Simulation summary

| Formula | Space group | Method | Heat of formation [eV/atom] |
|---|---|---|---|
| monoclinic Sc2Co6Zn11 | Cm, #8 | GGA-PBEsol | -0.15 |